{"formula": "TiNbNi", "sg": "Ima2", "case": "neutral Ni vacancy, 24-atom cell", "xc": "SG4", "density of states within about 0.4 eV of the Fermi energy [states/eV per atom]": 1.184}
{"formula": "cubic AlCr4W", "sg": "F-43m, No. 216", "case": "chromium-site cobalt, 1 in 16", "xc": "r2SCAN", "substitutional energy [eV]": 0.35}
{"formula": "triclinic Ti4Cd3MgN8", "sg": "P1, No. 1", "xc": "SCAN", "remark": "doubtful: it includes the strain energy of another functional's geometry", "E_mix (ref. CdTiN2 and MgTiN2, both Pna21) [meV atom⁻¹]": 15.23}
{"formula": "tetragonal PdIrY2C", "sg": "P4/mmm, No. 123", "case": "neutral iridium vacancy defect, 40-atom cell", "xc": "OFR2", "density of states within about 0.4 eV of the Fermi energy [states/eV per atom]": 0.421}
{"formula": "tetragonal ordered HfSi0.5Ge0.5", "sg": "P4/mmm, No. 123", "xc": "r²SCAN-L", "density of states within about 0.4 eV of the Fermi energy [states/eV per atom]": 0.249, "E_mix (ref. HfSi and HfGe, both Fm-3m) [meV atom⁻¹]": 1.865}
{"formula": "rhombohedral CuCo3", "sg": "R-3m, No. 166", "case": "(11-20) slab, 4.9 Å film", "xc": "HISS", "computed E_gap [eV]": 0.00}
{"formula": "cubic V4NbZr", "sg": "F-43m, No. 216", "case": "zirconium-site titanium, 1 in 4", "xc": "LAK", "remark": "doubtful: it includes the strain energy of another functional's geometry", "substitutional energy [eV]": -0.14}
{"formula": "tetragonal SnRh2Fe", "sg": "I4/mmm, No. 139", "case": "neutral iron-on-tin antisite defect, 32-atom cell", "xc": "MS-B86bl", "density of states within about 0.4 eV of the Fermi energy [states/eV per atom]": 0.533, "spin polarization ratio near the Fermi energy [%]": -40.67, "net spin magnetisation per cell [Bohr magnetons]": 36.44, "maximum site-projected spin moment [Bohr magnetons]": 3.334}
{"formula": "Mn4Co3Ni", "sg": "P4/mmm", "case": "neutral Co-on-Mn antisite (next to 4 Co and 4 Ni), 32-atom cell, from the pure elements", "xc": "r2SCAN", "E_f [eV]": 0.33}
{"formula": "Pt4Pd5Zn", "sg": "Pmmm", "xc": "HISS", "density of states within about 0.2 eV of the Fermi energy [states/eV per atom]": 0.838}
{"formula": "orthorhombic ZnMg5", "sg": "Pmmm, No. 47", "xc": "r2SCAN", "density of states within about 0.4 eV of the Fermi energy [states/eV per atom]": 0.368}
{"formula": "Ru2Co2NiSi10", "sg": "C2/m", "case": "(110) surface, 9.1 Å film", "xc": "HSE06", "E_vac − EF [eV]": 4.91}
{"formula": "YBr3", "case": "nanosheet", "xc": "HSE06", "electron affinity [eV]": 2.99}
{"formula": "Nb3Ru4Al", "sg": "P4/mmm", "case": "neutral Al-on-Nb antisite (14-fold site), 32-atom cell, from the pure elements", "xc": "vdW-DF3-opt2", "remark": "doubtful: it includes the strain energy of another functional's geometry", "E_f [eV]": -1.59}
{"formula": "monoclinic ZnCa3Sr", "sg": "Cm, No. 8", "case": "neutral zinc-on-strontium antisite defect (12-fold site), 30-atom cell", "xc": "r²SCAN+SOC", "density of states within about 0.4 eV of the Fermi energy [states/eV per atom]": 0.989}
{"formula": "trigonal In3NiY3Si2", "sg": "P31m, No. 157", "case": "neutral silicon self-interstitial, 27-atom cell", "xc": "r2SCAN", "maximum atomic displacement in the host lattice [Å]": 0.612}
{"formula": "tetragonal SnTe3", "sg": "P4/nmm, No. 129", "case": "(100) slab, 8.8 Å film", "xc": "LDA", "E_vac − EF [eV]": 4.72}
{"formula": "trigonal TaTi2C2N", "sg": "P-3m1, No. 164", "case": "(10-10) slab, 8.0 Å film", "xc": "r2SCAN", "surface energy γ [J m-2]": 3.59}
{"formula": "SnTe5", "sg": "P2/m", "case": "(100) surface, 11.0 Å film", "xc": "PBEsol", "surface energy γ [J m-2]": 0.34}
{"formula": "Li3AcBi2", "sg": "P-3m1", "case": "(11-20) surface, 4.8 Å film", "xc": "PBEsol", "computed E_gap [eV]": 0.75}
{"formula": "monoclinic GeSeTe", "sg": "C2/m, No. 12", "case": "nanosheet, 2 layers", "xc": "r²SCAN+D3(BJ)+SOC", "E_vac − EF [eV]": 4.70}
{"formula": "L12 TaCo3", "sg": "Pm-3m", "xc": "HSE06", "density of states within about 0.2 eV of the Fermi energy [states/eV per atom]": 0.340, "average Fermi velocity [10⁵ m/s]": 4.563}
{"formula": "orthorhombic PtCoFe2B2", "sg": "Fmm2, No. 42", "xc": "PBEsol", "cell length a [Å]": 4.317, "cell length b [Å]": 7.154, "cell parameter along the c axis [Å]": 7.430}
{"formula": "cubic AgAuMg2", "sg": "Fm-3m, No. 225", "case": "magnesium-site lithium, 1 in 16", "xc": "r2SCAN", "density of states within about 0.4 eV of the Fermi energy [states/eV per atom]": 0.259}